monoclinic TbTiO3Cl (space group C2/m) / r²SCAN / formation energy -3.43 eV/atom
CuGe15Te8Se8 (space group P1) / r²SCAN / formation energy -0.09 eV/atom
Cu4CdSi2S7 (space group Cc) / r²SCAN / formation energy -0.59 eV/atom
tetragonal Ag3InGa2Se6 (space group I-4) / r²SCAN+rVV10 / formation energy -0.51 eV/atom
orthorhombic PbFeV5O11 (space group Cmc2_1) / r²SCAN+U / formation energy -2.27 eV/atom
rhombohedral MnGe2Se4 (space group R-3m) / r²SCAN+U+rVV10 / formation energy -0.41 eV/atom
ZnRh2O4 (space group Fd-3m) / HSE06 / formation energy -1.16 eV/atom
1T'-TaTe2 (space group C2/m) / r²SCAN+rVV10 / formation energy -0.42 eV/atom
hexagonal LaNi3Zn2 (space group P6/mmm) / r²SCAN / formation energy -0.34 eV/atom
monoclinic Ba3Fe2O6 (space group P2_1/c) / r²SCAN / formation energy -2.42 eV/atom
monoclinic Cu2CdGeTe2S2 (space group C2) / r²SCAN+rVV10 / formation energy -0.34 eV/atom
tetragonal CdGaAlTe4 (space group I-4) / HSE06+D3 / formation energy -0.47 eV/atom
double perovskite Sr2MgTeO6 (space group I4/m) / r²SCAN+rVV10 / formation energy -2.64 eV/atom
monoclinic Ag2PbO2 (space group C2/c) / r²SCAN / formation energy -0.63 eV/atom
KCuPdS5 (space group P21/m) / r²SCAN+rVV10 / formation energy -0.54 eV/atom
La9As5O5 (space group P4/n) / r²SCAN+rVV10 / formation energy -2.57 eV/atom
orthorhombic MnCoAl5 (space group Cmcm) / r²SCAN / formation energy -0.31 eV/atom
VW2O8 (space group C2/m) / r²SCAN+rVV10 / formation energy -2.30 eV/atom
orthorhombic AlAsSe3 (space group Cmc2_1) / r²SCAN+rVV10 / formation energy -0.52 eV/atom
tetragonal Hf2MoIn (space group P4/mmm) / r²SCAN / formation energy -0.27 eV/atom
tetragonal YCuSb2 (space group P4/nmm) / r²SCAN / formation energy -0.70 eV/atom
tetragonal CdZnSn2Sb4 (space group I-4) / r²SCAN+rVV10 / formation energy -0.06 eV/atom
rhombohedral TaAl15Sb12As4 (space group R3m) / r²SCAN+rVV10 / formation energy -0.22 eV/atom
tetragonal Ga4Bi3As (space group I-42m) / r²SCAN+rVV10 / formation energy -0.08 eV/atom